Computed values

| formula | case | method | remark | result |
|---|---|---|---|---|
| non-crystalline InGaZnO<sub>4</sub> | O atom (bonded to 1 In, 1 Ga and 2 Zn; 2.68 Å from the defect) at interstitial H (charge +1; as a hydroxyl; nearest metals Zn at 2.3 Å, In at 2.5 Å, Zn at 2.6 Å, Ga at 2.6 Å and Zn at 2.8 Å) | HSE06 on r²SCAN geometries | such values missed their lab check; a learned potential made the glass | ¹⁷O QCC (C_Q) 1.27 MHz |
| a-SiO<sub>2</sub> with an OH site density of 4.1 sites/nm² | reaction O-H* + Ru(dmbd)(CO)3 → O-Ru(CO)3(dmbd·H)* (Ru(dmbd)(CO)3 = tricarbonyl(2,3-dimethylbutadiene)ruthenium) at a full inhibitor layer of butylphosphonic acid (bound by BuPO3H2 + OH* → PC4H10O3* + H2O; 3.4 per nm²), less one molecule per cell,, slab cell with a surface area of 1.45 nm² | HSE06-D3(BJ)//r²SCAN+rVV10 | not checked against measurements; an unconfirmed saddle; one patch of a glass that a learned potential made; the slab has a lower form | E<sub>TS</sub> relative to the separated reactants 1.22 eV; barrier height measured from the adsorbed state 2.06 eV |